Task: estimate the HSE06@PBE result for Hf₂S₆Zr [C2/m, no. 12].
Answer: calculated smallest direct gap 1.860 eV

Q: What does AM05 give for a (11-20) slab of HgN₂Ti [P3m1, no. 156] (3.4 Å slab)?
A: The electron affinity is 2.5 eV.

Q: What does DFT (PBEsol) give for Li2TaNbO6 [R3]?
A: The average volume per atom is 11 A^3/atom.

In the lab, unstrained CdAs2 (I4122) shows a band gap of 1.0 eV (approximate value, crystalline).
Q: What does DFT (r2SCAN) give for CdAs2 [I4122] (under +1% of biaxial strain in the (001) plane)?
A: The calculated widest gap in the density of states around E_F is 0.682 eV and the calculated energy separation between the highest filled and lowest empty states is 0.682 eV.

Task: estimate the DFT (PBE) result for AgCu₃O₂ [R-3m, no. 166].
Answer: transverse sound velocity v_t of the polycrystalline aggregate 1.257 km/s and Debye temperature from elastic constants 173.4 K

Q: What does PBE+D3(BJ) give for As replacing P (next to 4 In) in Al₃In₃P₂Sb₄ [P3m1, no. 156] (on 1 of 6 sublattice sites)?
A: The calculated energy separation between the highest filled and lowest empty states is 0.000 eV.

Task: estimate the DFT-LDA result for P replacing Se (site 2 of 4) in SSeW [P3m1, no. 156] (on 1 of 12 sublattice sites) (remark: doubtful).
Answer: total magnetization of the cell 0.010 μB and maximum atom-resolved spin moment 0.002 μB

Task: estimate the PW91 result for Al₄CuPt [I422, no. 97].
Answer: average DOS within approximately ±0.4 eV of the Fermi level 0.365 states/eV per atom

In experiments on MoSe2 (P63/mmc), the formation enthalpy is -234.4 kJ/mol (298 K, fluorine combustion calorimetry).
Task: estimate the PBE+D2 result for 3R-MoSe2 [R3m] (remark: doubtful: it includes the strain energy of another functional's geometry).
Answer: formation enthalpy -0.7 eV per atom

Task: estimate the DFT (r2SCAN) result for a neutral Ta antisite on the Y site in O₄TaY [P2₁, no. 4] (24 atoms per supercell, pure elements as reference) (remark: doubtful: it includes the strain energy of another functional's geometry).
Answer: E_f 5.1 eV

Task: estimate the DFT (r2SCAN) result for Co₆TaW [P-6m2, no. 187].
Answer: average DOS within approximately ±0.4 eV of the Fermi level 0.820 states/eV per atom

Task: estimate the PBE+D3 result for Cl replacing Se (site 2 of 3) in CdSe₃TeZn₃ [Pmm2, no. 25] (on 1 of 12 sublattice sites).
Answer: calculated widest gap in the density of states around E_F 0.647 eV and calculated energy separation between the highest filled and lowest empty states 0.000 eV